bare W(100) surface, one impact of a neutral 8 eV He atom, incident along the normal, on a line that passes 0.46 Å from W at the top and 1.80 Å from W 1.5 Å below the top, slab at 0 K, at the moment of the greatest force on the projectile; RPBE on r2SCAN geometries (remark: not checked against measurements; one trajectory, not a mean); E_pot relative to the resting slab plus the isolated projectile 7.50 eV